Relaxed structures from a DFT study of B on Mg's site next to Na on Mg's site in MgO (Fm-3m)

They can include metastable forms and reference structures, such as a clean host or a free molecule. Learned potentials proposed many of the starting structures, and made any amorphous part.

A periodic cell (BMg78NaO80, charge +1, net moment 1 μB), relaxed in HSE06:
160
Lattice="4.2019 8.4039 -8.4039 8.4039 8.4039 4.2019 8.4039 -8.4039 4.2019" pbc="T T T"
O 8.401 4.204 -6.285
Mg 4.199 6.3 -6.296
O 6.307 6.295 -6.296
Mg 6.287 8.398 -6.292
Mg 8.386 10.522 -6.306
O 10.779 4.252 -4.298
O 12.602 1.947 -4.199
Mg 10.573 2.046 -4.207
O 8.444 2.138 -4.211
Mg 4.198 4.206 -4.199
O 6.288 4.2 -4.199
Mg 8.311 4.199 -4.207
O 4.204 6.294 -4.2
Mg 6.285 6.311 -4.197
O 8.41 6.286 -4.212
Mg 10.401 6.417 -4.184
O 6.308 8.396 -4.195
Mg 8.38 8.432 -4.204
O 10.529 8.411 -4.21
O 8.407 10.502 -4.206
Mg 10.494 10.527 -4.207
O 12.59 10.543 -4.2
O 10.501 12.606 -4.203
Mg 12.602 12.614 -4.201
O 12.606 14.691 -4.194
Mg 12.598 16.753 -4.188
O 8.457 4.207 -2.15
Mg 6.302 0.014 -2.107
O 8.406 0.01 -2.105
Mg 10.517 0.001 -2.105
O 12.603 -0.024 -2.085
O 2.071 2.116 -2.099
Mg 4.19 2.108 -2.097
O 6.308 2.114 -2.101
Mg 8.429 2.112 -2.117
O 10.516 2.124 -2.127
Mg 12.614 2.14 -2.144
O 14.706 2.084 -2.089
O 4.206 4.206 -2.091
Mg 6.314 4.208 -2.106
Mg 10.585 4.203 -2.062
Mg 14.675 4.197 -2.052
Mg 12.627 6.23 -2.054
O 6.327 6.297 -2.114
Mg 8.409 6.301 -2.092
O 10.516 6.296 -2.126
Mg 6.302 8.396 -2.095
O 8.418 8.405 -2.104
Mg 10.515 8.409 -2.089
O 12.601 8.364 -2.143
Mg 14.7 8.374 -2.118
Mg 8.403 10.496 -2.113
O 10.502 10.503 -2.097
Mg 12.604 10.516 -2.091
O 14.699 10.514 -2.086
Mg 16.794 10.481 -2.101
Mg 10.508 12.604 -2.114
O 12.595 12.606 -2.089
Mg 14.688 12.605 -2.103
O 12.626 4.195 -1.983
O 14.689 6.282 -2.004
O 10.461 -4.213 0.023
Mg 6.293 -2.086 -0.019
O 8.385 -2.122 -0.009
Mg 10.517 -2.096 -0.022
O 2.116 -0.034 0.003
Mg 4.192 -0.006 0
O 6.3 0.017 0
Mg 8.414 0.028 -0.028
O 10.493 0.006 -0.006
Mg 12.6 0.003 -0.002
Mg 2.015 2.009 0.014
Mg 6.329 2.112 -0.007
O 8.417 2.104 -0.009
Mg 10.524 2.1 0.001
O 12.606 2.084 0.02
Mg 14.693 2.095 0.005
O 4.164 2.151 -0.002
O 6.354 4.194 -0.011
Mg 8.429 4.204 -0.006
O 10.505 4.205 0.012
Mg 12.615 4.187 0.036
O 14.72 4.186 0.034
Mg 16.803 4.207 -0.006
Mg 4.332 4.261 0.013
Mg 6.337 6.32 0.001
O 8.421 6.3 -0.01
Mg 10.511 6.303 0.011
O 12.594 6.315 0.033
Mg 14.707 6.303 0.018
O 16.809 6.303 0.006
Mg 18.899 6.296 -0.004
Mg 8.41 8.405 0.006
O 10.507 8.407 -0.001
Mg 12.608 8.399 0.003
O 14.706 8.422 0.007
Mg 16.808 8.399 -0.006
O 18.893 8.379 -0.004
Mg 10.494 10.502 0.01
O 12.593 10.505 0.003
Mg 14.696 10.497 -0.001
Mg 6.188 -4.232 1.988
O 10.474 -2.127 2
Mg 8.439 -2.003 2.001
Mg 10.55 -4.194 2.098
Mg 4.184 -2.088 2.087
O 6.307 -2.111 2.098
Mg 12.598 -2.094 2.118
O 4.206 0.003 2.1
Mg 6.293 0.024 2.088
O 8.398 0 2.122
Mg 10.519 -0.002 2.117
O 12.603 -0.009 2.109
O 6.303 2.107 2.09
Mg 8.415 2.126 2.091
O 10.503 2.11 2.098
Mg 12.605 2.089 2.108
O 14.715 2.093 2.111
O 4.205 4.204 2.094
Mg 6.319 4.211 2.109
O 8.41 4.204 2.101
Mg 10.504 4.202 2.1
O 12.611 4.2 2.115
Mg 14.702 4.195 2.089
O 16.81 4.198 2.082
O 6.317 6.295 2.107
Mg 8.408 6.295 2.101
O 10.507 6.299 2.108
Mg 12.603 6.307 2.104
O 14.707 6.309 2.108
Mg 16.808 6.315 2.079
O 18.902 6.294 2.105
O 8.406 8.378 2.09
Mg 10.502 8.39 2.1
O 12.602 8.42 2.114
O 8.329 -4.143 2.448
B 7.818 -3.679 3.669
O 8.244 -2.445 4.12
Mg 16.806 4.199 4.081
O 10.639 -4.385 4.213
Na 10.495 -2.124 4.204
O 12.725 -2.104 4.199
Mg 12.588 -0.025 4.205
O 14.727 0.011 4.203
Mg 8.427 0.129 4.203
O 10.473 0.095 4.199
Mg 10.514 2.12 4.205
O 12.618 2.113 4.211
Mg 14.709 2.077 4.197
O 16.804 2.142 4.243
O 10.507 4.205 4.21
Mg 12.584 4.198 4.179
O 14.733 4.203 4.202
Mg 10.503 6.295 4.203
O 12.614 6.294 4.206
Mg 12.585 -2.105 6.29
O 12.601 -0.002 6.301
Mg 14.703 -0.024 6.298
O 14.711 2.118 6.306
Mg 16.8 2.045 6.374

A periodic cell (BMg78NaO80), relaxed in HSE06:
160
Lattice="4.2019 8.4039 -8.4039 8.4039 8.4039 4.2019 8.4039 -8.4039 4.2019" pbc="T T T"
Mg 6.25 8.416 -6.353
O 6.279 6.311 -6.321
Mg 4.178 6.386 -6.261
O 8.423 8.403 -6.292
O 8.409 12.608 -6.298
O 8.446 2.054 -4.215
Mg 10.594 2.131 -4.209
O 2.099 4.186 -4.186
Mg 4.194 4.211 -4.199
O 6.307 4.195 -4.212
Mg 8.41 4.198 -4.211
O 10.492 4.221 -4.209
Mg 12.622 4.239 -4.189
O 4.214 6.289 -4.164
Mg 6.298 6.313 -4.206
O 8.397 6.299 -4.209
Mg 10.499 6.307 -4.207
O 12.603 6.314 -4.2
O 6.315 8.404 -4.183
Mg 8.39 8.405 -4.218
O 10.504 8.398 -4.198
Mg 12.603 8.394 -4.201
O 8.394 10.498 -4.201
Mg 10.488 10.473 -4.204
O 12.616 10.469 -4.195
O 10.523 12.481 -4.203
Mg 12.574 12.49 -4.198
Mg 12.616 2.051 -2.152
O 8.451 -0.005 -2.149
Mg 10.589 -0.022 -2.062
O 2.083 2.081 -2.094
Mg 4.203 2.102 -2.089
O 6.321 2.094 -2.116
Mg 8.431 2.083 -2.121
O 10.515 2.081 -2.121
O 14.71 2.107 -2.099
O 4.206 4.194 -2.1
Mg 6.305 4.192 -2.11
O 8.412 4.193 -2.113
Mg 10.519 4.197 -2.108
O 12.599 4.221 -2.084
Mg 14.698 4.195 -2.104
O 6.312 6.299 -2.1
Mg 8.407 6.293 -2.124
O 10.5 6.308 -2.099
Mg 12.602 6.301 -2.097
O 14.693 6.309 -2.109
Mg 16.807 6.286 -2.092
Mg 6.302 8.41 -2.116
O 8.408 8.403 -2.115
Mg 10.505 8.402 -2.107
O 12.592 8.402 -2.088
Mg 14.685 8.399 -2.104
O 16.811 8.403 -2.082
Mg 8.406 10.514 -2.113
O 10.501 10.489 -2.079
Mg 12.593 10.497 -2.089
O 14.7 10.511 -2.101
Mg 16.805 10.518 -2.094
Mg 10.507 12.621 -2.103
O 12.599 12.644 -2.138
Mg 14.691 12.63 -2.111
O 12.614 0.009 -1.95
Mg 8.405 8.406 -0.096
O 19.293 8.413 -0.088
Mg 6.311 -2.101 -0.002
O 8.397 -2.096 0.005
Mg 10.505 -2.101 0.027
O 2.251 0.018 0.002
Mg 4.239 0.018 0.014
O 6.325 0.002 -0.013
Mg 8.419 -0.005 -0.005
O 10.496 0.013 0.038
Mg 12.616 0.014 0.038
Mg 2.058 2.059 0.011
O 4.228 2.118 -0.003
Mg 6.312 2.102 -0.006
O 8.415 2.097 -0.009
Mg 10.52 2.096 0
O 12.602 2.118 0.027
Mg 14.699 2.098 -0.009
Mg 4.199 4.193 0.002
O 6.32 4.193 -0.013
Mg 8.406 4.175 -0.029
O 10.492 4.202 0.004
Mg 12.603 4.19 -0.004
O 14.696 4.194 0.005
Mg 16.807 4.201 -0.001
Na 18.832 6.223 0.019
Mg 6.292 6.285 -0.03
O 8.415 6.321 -0.015
Mg 10.514 6.303 -0.003
O 12.593 6.306 0.009
Mg 14.676 6.287 0
O 16.687 6.32 -0.005
O 10.464 8.399 0.046
Mg 12.593 8.408 0.013
O 14.674 8.419 -0.006
Mg 16.696 8.374 -0.002
Mg 10.495 10.503 0.02
O 12.597 10.512 -0.001
Mg 14.696 10.511 -0.003
Mg 8.401 6.21 1.999
O 6.319 6.316 1.988
Mg 6.304 -4.187 2.099
O 8.402 -4.179 2.09
Mg 10.506 -4.204 2.116
Mg 4.197 -2.086 2.097
O 6.301 -2.097 2.099
Mg 8.402 -2.096 2.099
O 10.505 -2.098 2.11
Mg 12.605 -2.108 2.105
Mg 6.306 -0.002 2.099
O 8.404 -0.002 2.106
Mg 10.501 0.002 2.107
O 12.61 0.007 2.118
Mg 4.197 2.094 2.094
O 6.313 2.088 2.088
Mg 8.402 2.08 2.093
O 10.5 2.11 2.117
Mg 12.608 2.113 2.106
O 14.712 2.106 2.112
Mg 6.29 4.197 2.109
O 8.4 4.204 2.123
Mg 10.511 4.202 2.11
O 12.598 4.209 2.114
Mg 14.709 4.208 2.099
O 16.813 4.199 2.106
O 10.483 6.309 2.1
Mg 12.612 6.304 2.108
O 14.702 6.306 2.109
Mg 16.827 6.305 2.094
O 12.625 8.406 2.09
Mg 14.704 8.4 2.101
O 18.92 6.311 2.211
Mg 10.545 8.405 2.179
O 8.335 8.336 2.386
B 7.901 7.902 3.669
O 8.412 6.689 4.116
O 8.421 -6.151 4.201
O 10.524 -4.183 4.203
Mg 10.509 -2.104 4.205
O 12.605 -2.092 4.195
O 10.507 0.001 4.211
Mg 12.588 -0.002 4.184
O 14.728 0.013 4.19
Mg 10.505 2.097 4.208
O 12.6 2.105 4.212
Mg 14.713 2.119 4.199
O 16.803 2.063 4.244
O 10.454 4.244 4.2
Mg 12.601 4.217 4.206
O 14.711 4.198 4.204
Mg 16.815 4.208 4.209
O 12.622 6.294 4.202
Mg 10.531 6.393 4.2
Mg 14.616 0 6.202
O 14.711 2.085 6.298
O 12.598 4.203 6.299
Mg 16.808 2.147 6.377

A periodic cell (BMg78NaO80, charge -1, net moment 1 μB), relaxed in HSE06:
160
Lattice="4.2019 8.4039 -8.4039 8.4039 8.4039 4.2019 8.4039 -8.4039 4.2019" pbc="T T T"
Mg 4.11 6.328 -6.301
O 6.26 6.306 -6.338
Mg 6.279 8.403 -6.315
O 8.411 8.394 -6.293
Mg 8.408 10.503 -6.29
O 12.319 14.708 -4.311
O 8.44 2.068 -4.212
Mg 10.538 2.154 -4.212
O 2.105 4.186 -4.169
Mg 4.187 4.209 -4.203
O 6.306 4.197 -4.208
Mg 8.397 4.2 -4.21
O 10.486 4.222 -4.205
O 4.218 6.29 -4.156
Mg 6.283 6.304 -4.21
O 8.387 6.298 -4.209
Mg 10.496 6.304 -4.205
O 12.599 6.305 -4.201
O 6.303 8.396 -4.192
Mg 8.388 8.4 -4.206
O 10.501 8.384 -4.198
Mg 12.611 8.398 -4.198
Mg 10.492 10.446 -4.193
O 8.378 10.476 -4.203
O 10.494 12.392 -4.201
Mg 12.508 12.605 -4.211
Mg 10.499 12.671 -2.167
Mg 10.529 -0.091 -2.1
O 8.421 -0.009 -2.119
O 2.112 2.107 -2.093
Mg 4.209 2.105 -2.095
O 6.316 2.105 -2.1
Mg 8.417 2.074 -2.117
O 10.506 2.062 -2.139
Mg 12.601 2.079 -2.113
O 14.705 2.101 -2.106
O 4.218 4.203 -2.081
Mg 6.306 4.197 -2.102
O 8.405 4.191 -2.107
Mg 10.504 4.197 -2.104
O 12.591 4.209 -2.091
Mg 14.705 4.204 -2.085
O 6.311 6.299 -2.097
Mg 8.403 6.298 -2.112
O 10.497 6.3 -2.104
Mg 12.599 6.302 -2.103
O 14.676 6.305 -2.116
O 8.402 8.398 -2.104
Mg 10.507 8.404 -2.098
O 12.604 8.401 -2.103
Mg 14.699 8.402 -2.096
Mg 8.414 10.523 -2.118
O 10.505 10.479 -2.083
Mg 12.589 10.514 -2.106
O 14.703 10.514 -2.104
Mg 16.801 10.502 -2.096
O 12.596 12.624 -2.115
Mg 14.678 12.619 -2.115
O 16.797 12.607 -2.104
O 12.598 -0.006 -1.995
Mg 16.8 6.309 -2.014
B 19.283 6.679 -0.399
O 18.908 8.12 -0.11
Mg 6.315 -2.105 -0.012
O 8.385 -2.101 0.028
O 2.225 -0.004 -0.004
Mg 4.23 0.011 0.001
O 6.312 -0.001 -0.007
Mg 8.413 -0.018 -0.005
O 10.493 0.013 0.046
Mg 12.598 -0.006 0.021
Na 0.058 0.06 -0.007
Mg 2.101 2.098 0.006
O 4.224 2.119 0.007
Mg 6.312 2.103 0.008
O 8.408 2.096 -0.007
Mg 10.504 2.082 -0.002
O 12.593 2.104 0.013
Mg 14.705 2.105 -0.002
Mg 4.217 4.209 0.026
O 6.315 4.232 0.035
Mg 8.401 4.19 0.002
O 10.495 4.195 -0.004
Mg 12.595 4.187 0.002
O 14.672 4.178 0
Mg 16.868 4.264 0.005
Mg 6.316 6.311 -0.033
O 8.401 6.294 -0.016
Mg 10.511 6.306 -0.011
O 12.584 6.301 0.004
Mg 14.647 6.29 0.008
O 16.593 6.293 -0.001
Mg 16.806 8.309 -0.012
Mg 8.422 8.427 -0.033
O 10.521 8.401 -0.011
Mg 12.602 8.418 0
O 14.682 8.425 -0.006
Mg 10.505 10.52 -0.009
O 12.609 10.518 0
Mg 14.708 10.499 -0.004
Mg 10.498 -2.111 0.057
Mg 8.458 6.339 2.042
Mg 16.872 6.297 2.033
O 8.423 8.427 1.965
Mg 6.307 -4.191 2.093
O 8.403 -4.188 2.097
Mg 10.511 -4.207 2.116
Mg 4.198 -2.097 2.097
O 6.294 -2.102 2.104
Mg 8.399 -2.101 2.105
O 10.514 -2.102 2.133
Mg 12.614 -2.105 2.115
Mg 6.304 -0.008 2.096
O 8.403 -0.006 2.11
Mg 10.502 0.004 2.115
O 12.607 0 2.119
Mg 14.707 0.008 2.093
O 6.308 2.069 2.083
Mg 8.399 2.091 2.106
O 10.501 2.107 2.113
Mg 12.602 2.106 2.104
O 14.701 2.103 2.104
O 4.222 4.219 2.112
O 8.401 4.206 2.092
Mg 10.491 4.198 2.109
O 12.59 4.204 2.109
Mg 14.713 4.214 2.088
O 16.806 4.206 2.098
O 10.501 6.308 2.11
Mg 12.608 6.308 2.107
O 14.679 6.302 2.118
Mg 10.503 8.425 2.107
O 12.617 8.411 2.09
Mg 14.716 8.391 2.091
Mg 6.31 4.19 2.187
O 18.904 6.298 2.303
O 6.391 6.392 2.282
O 8.397 -6.178 4.197
Mg 8.414 -4.177 4.205
O 10.526 -4.188 4.214
Mg 10.516 -2.102 4.22
O 12.646 -2.096 4.244
O 10.511 -0.002 4.208
Mg 12.603 0 4.211
O 14.701 -0.001 4.188
O 8.42 2.073 4.202
Mg 10.49 2.11 4.207
O 12.6 2.11 4.208
Mg 14.714 2.12 4.185
O 16.804 2.121 4.185
O 10.465 4.242 4.198
Mg 12.604 4.206 4.202
O 14.703 4.198 4.203
Mg 16.822 4.216 4.192
Mg 10.552 6.339 4.196
O 12.618 6.292 4.207
Mg 14.742 0.059 6.243
O 12.611 0.002 6.294
O 14.709 2.105 6.309
Mg 16.826 2.105 6.306

A periodic cell (BMg78NaO80, charge +1, net moment 1 μB), relaxed in DD-r2SCAN (33.3% exact exchange):
160
Lattice="4.1658 8.3316 -8.3316 8.3316 8.3316 4.1658 8.3316 -8.3316 4.1658" pbc="T T T"
Mg 8.314 10.427 -6.255
O 8.327 4.167 -6.231
Mg 4.163 6.244 -6.242
O 6.251 6.239 -6.241
Mg 6.234 8.324 -6.237
O 10.678 4.216 -4.259
O 12.496 1.938 -4.163
Mg 10.48 2.029 -4.169
O 8.37 2.118 -4.174
Mg 4.161 4.167 -4.162
O 6.233 4.163 -4.161
Mg 8.244 4.161 -4.169
O 4.166 6.238 -4.163
O 8.335 6.231 -4.174
Mg 6.23 6.255 -4.16
O 6.252 8.323 -4.158
O 10.436 8.337 -4.172
Mg 8.307 8.357 -4.167
O 8.333 10.411 -4.169
Mg 10.404 10.433 -4.17
O 12.481 10.449 -4.162
O 10.408 12.496 -4.167
Mg 12.493 12.504 -4.164
O 12.497 14.564 -4.158
Mg 12.49 16.61 -4.152
Mg 10.31 6.359 -4.146
Mg 6.248 0.011 -2.087
O 8.333 0.007 -2.087
Mg 10.425 0 -2.086
O 12.494 -0.023 -2.067
O 2.054 2.1 -2.077
Mg 4.155 2.086 -2.073
O 6.255 2.094 -2.084
Mg 8.354 2.091 -2.096
O 10.424 2.103 -2.107
Mg 12.506 2.121 -2.125
O 14.58 2.068 -2.073
O 4.161 4.167 -2.063
Mg 6.261 4.169 -2.087
O 8.383 4.17 -2.129
O 6.27 6.241 -2.093
Mg 8.335 6.246 -2.072
O 10.423 6.242 -2.106
Mg 6.246 8.323 -2.076
O 8.343 8.332 -2.085
Mg 10.423 8.335 -2.07
O 12.491 8.292 -2.122
Mg 14.573 8.301 -2.097
Mg 8.33 10.406 -2.093
O 10.411 10.412 -2.078
Mg 12.495 10.423 -2.073
O 14.572 10.422 -2.067
Mg 16.649 10.39 -2.082
Mg 10.417 12.494 -2.096
O 12.485 12.496 -2.071
Mg 14.56 12.496 -2.083
Mg 10.491 4.165 -2.043
O 12.514 4.158 -1.969
Mg 14.543 4.164 -2.023
Mg 12.517 6.177 -2.037
O 14.561 6.229 -1.986
Mg 6.238 -2.069 -0.018
O 8.313 -2.105 -0.008
Mg 10.425 -2.077 -0.023
O 2.097 -0.035 0.004
Mg 4.16 0 0.001
O 6.25 0.009 0.002
Mg 8.34 0.025 -0.026
O 10.402 0.004 -0.005
Mg 12.491 0.002 -0.001
Mg 2.009 1.988 0.015
O 4.136 2.123 -0.001
Mg 6.266 2.087 -0.005
O 8.342 2.084 -0.008
Mg 10.431 2.081 0.001
O 12.497 2.066 0.019
Mg 14.567 2.075 0.005
O 14.591 4.15 0.035
Mg 4.304 4.212 0.012
O 6.3 4.156 -0.01
Mg 8.356 4.165 -0.004
O 10.413 4.167 0.013
Mg 12.503 4.151 0.036
Mg 16.657 4.169 -0.006
O 8.348 6.245 -0.008
Mg 10.42 6.247 0.012
Mg 14.579 6.25 0.02
O 16.664 6.246 0.005
Mg 18.736 6.241 -0.004
Mg 6.281 6.263 0.003
O 12.485 6.259 0.033
Mg 8.337 8.332 0.007
O 10.415 8.334 0
Mg 12.499 8.325 0.004
O 14.579 8.348 0.008
Mg 16.663 8.326 -0.006
O 18.732 8.307 -0.003
Mg 10.404 10.41 0.011
O 12.484 10.414 0.005
Mg 14.569 10.405 0.001
Mg 6.135 -4.196 1.973
O 10.382 -2.109 1.984
Mg 8.365 -1.987 1.987
Mg 10.452 -4.155 2.069
Mg 4.146 -2.071 2.07
O 6.253 -2.096 2.084
Mg 12.486 -2.077 2.102
O 4.169 -0.001 2.085
Mg 6.239 0.022 2.072
O 8.326 -0.001 2.105
Mg 10.428 -0.003 2.099
O 12.494 -0.01 2.091
O 6.249 2.087 2.075
Mg 8.34 2.105 2.074
O 10.412 2.091 2.081
Mg 12.496 2.07 2.091
O 14.588 2.074 2.094
O 4.16 4.165 2.067
Mg 6.264 4.172 2.091
O 8.337 4.167 2.084
Mg 10.413 4.165 2.084
O 12.501 4.163 2.098
Mg 14.574 4.158 2.072
O 16.664 4.161 2.065
O 6.26 6.239 2.089
Mg 8.335 6.24 2.084
O 10.416 6.244 2.091
O 18.739 6.239 2.087
Mg 12.494 6.252 2.088
O 14.58 6.253 2.091
Mg 16.663 6.259 2.062
O 8.333 8.306 2.074
Mg 10.412 8.317 2.083
O 12.494 8.344 2.095
O 8.258 -4.108 2.425
B 7.752 -3.652 3.644
Mg 16.659 4.162 4.05
O 8.176 -2.422 4.088
Mg 12.475 4.162 4.145
O 10.495 -4.325 4.178
Na 10.403 -2.096 4.17
O 12.609 -2.094 4.164
Mg 12.479 -0.026 4.17
O 14.598 0.008 4.168
Mg 8.353 0.121 4.168
O 10.383 0.093 4.164
Mg 10.422 2.102 4.17
O 12.509 2.093 4.176
Mg 14.581 2.059 4.162
O 16.659 2.122 4.207
O 10.415 4.168 4.175
O 14.604 4.166 4.167
O 18.702 4.155 4.187
Mg 10.412 6.24 4.168
O 12.505 6.24 4.172
Mg 12.474 -2.089 6.235
O 12.492 -0.003 6.247
Mg 14.576 -0.024 6.245
Mg 16.656 2.028 6.32
O 14.584 2.1 6.253

A periodic cell (BMg78NaO80), relaxed in DD-r2SCAN (33.3% exact exchange):
160
Lattice="4.1658 8.3316 -8.3316 8.3316 8.3316 4.1658 8.3316 -8.3316 4.1658" pbc="T T T"
O 6.226 6.256 -6.265
Mg 6.197 8.343 -6.297
Mg 4.142 6.328 -6.21
O 8.349 8.33 -6.239
O 8.335 12.499 -6.244
O 8.372 2.038 -4.178
Mg 10.5 2.112 -4.171
Mg 4.157 4.174 -4.163
O 6.252 4.159 -4.175
Mg 8.337 4.162 -4.173
O 10.403 4.184 -4.172
Mg 12.512 4.201 -4.153
O 8.324 6.245 -4.172
Mg 6.243 6.258 -4.17
Mg 10.409 6.252 -4.17
O 12.494 6.259 -4.163
Mg 8.318 8.332 -4.181
O 10.413 8.325 -4.162
Mg 12.494 8.322 -4.164
O 8.321 10.407 -4.164
Mg 10.398 10.382 -4.167
O 12.506 10.381 -4.159
O 10.431 12.376 -4.166
Mg 12.465 12.391 -4.162
O 2.081 4.151 -4.15
O 4.176 6.236 -4.129
O 6.259 8.331 -4.148
O 8.377 -0.005 -2.128
Mg 12.507 2.034 -2.132
O 2.065 2.064 -2.076
Mg 4.166 2.084 -2.071
O 6.265 2.076 -2.096
Mg 8.357 2.066 -2.101
O 10.423 2.064 -2.102
O 14.584 2.088 -2.08
O 4.169 4.158 -2.081
Mg 6.25 4.156 -2.092
O 8.338 4.157 -2.094
Mg 10.427 4.161 -2.088
O 12.491 4.183 -2.067
Mg 14.572 4.159 -2.085
O 6.256 6.245 -2.082
Mg 8.334 6.239 -2.105
Mg 12.493 6.247 -2.079
Mg 16.662 6.232 -2.073
O 10.409 6.253 -2.08
O 14.566 6.255 -2.09
Mg 6.247 8.337 -2.097
O 8.334 8.33 -2.095
Mg 10.414 8.329 -2.087
O 12.483 8.33 -2.07
Mg 14.559 8.327 -2.085
O 16.665 8.331 -2.064
Mg 8.333 10.422 -2.093
O 10.41 10.399 -2.061
Mg 12.484 10.408 -2.071
O 14.574 10.42 -2.082
Mg 16.659 10.427 -2.076
Mg 10.415 12.512 -2.085
O 12.49 12.535 -2.118
Mg 14.565 12.521 -2.092
Mg 10.495 -0.022 -2.046
O 12.504 0.008 -1.94
Mg 8.332 8.333 -0.09
O 19.117 8.338 -0.085
Mg 6.256 -2.084 -0.002
O 8.324 -2.079 0.005
Mg 10.414 -2.084 0.027
O 2.225 0.017 0.001
Mg 4.201 0.017 0.013
O 6.269 0.001 -0.012
Mg 8.346 -0.006 -0.005
O 10.406 0.011 0.037
Mg 12.507 0.012 0.036
Mg 2.041 2.042 0.011
O 4.19 2.098 -0.003
Mg 6.256 2.084 -0.005
O 8.342 2.079 -0.008
Mg 10.429 2.078 0
O 12.494 2.098 0.025
Mg 14.572 2.079 -0.008
Mg 8.333 4.14 -0.027
Mg 4.162 4.157 0.002
O 6.264 4.158 -0.012
O 10.402 4.166 0.004
Mg 12.494 4.154 -0.004
O 14.569 4.158 0.005
Mg 16.663 4.166 0
Mg 6.237 6.231 -0.03
Mg 10.423 6.248 -0.002
Mg 14.549 6.234 0
Na 18.669 6.17 0.019
O 8.341 6.265 -0.014
O 12.484 6.252 0.009
O 16.545 6.265 -0.005
O 10.374 8.327 0.045
Mg 12.484 8.336 0.013
O 14.549 8.345 -0.005
Mg 16.56 8.301 -0.002
Mg 10.404 10.413 0.02
O 12.488 10.421 0
Mg 14.57 10.42 -0.002
Mg 8.329 6.156 1.984
O 6.264 6.263 1.974
Mg 6.249 -4.152 2.082
Mg 10.415 -4.168 2.098
O 8.329 -4.144 2.074
Mg 4.161 -2.069 2.08
O 6.246 -2.08 2.082
Mg 8.33 -2.078 2.082
O 10.414 -2.08 2.093
Mg 12.496 -2.09 2.087
Mg 6.252 -0.002 2.081
O 8.331 -0.002 2.088
Mg 10.41 0.002 2.089
O 12.5 0.006 2.1
Mg 4.161 2.076 2.077
O 6.258 2.07 2.071
Mg 8.329 2.063 2.076
O 10.41 2.092 2.099
Mg 12.499 2.093 2.088
O 14.584 2.087 2.094
Mg 6.235 4.161 2.092
O 8.328 4.167 2.104
Mg 10.42 4.166 2.091
O 12.489 4.173 2.095
Mg 14.582 4.171 2.081
O 16.667 4.162 2.089
Mg 16.682 6.249 2.076
O 10.392 6.254 2.083
Mg 12.503 6.25 2.09
O 14.575 6.251 2.091
O 12.515 8.333 2.073
Mg 14.579 8.328 2.083
O 18.756 6.256 2.19
Mg 10.452 8.333 2.159
O 8.262 8.264 2.364
B 7.834 7.835 3.644
Mg 12.479 -0.002 4.15
O 8.337 6.621 4.082
O 8.346 -6.105 4.165
O 10.432 -4.148 4.167
Mg 10.418 -2.086 4.169
O 12.496 -2.075 4.161
O 10.416 0.001 4.175
O 14.6 0.011 4.155
O 16.658 2.046 4.208
Mg 10.413 2.08 4.172
O 12.491 2.087 4.176
Mg 14.585 2.1 4.163
O 10.365 4.207 4.164
Mg 12.492 4.18 4.17
O 14.583 4.162 4.169
Mg 16.669 4.171 4.173
O 12.512 6.241 4.166
Mg 10.44 6.335 4.165
Mg 14.49 0 6.151
O 14.584 2.066 6.245
O 12.49 4.166 6.245
Mg 16.663 2.126 6.322
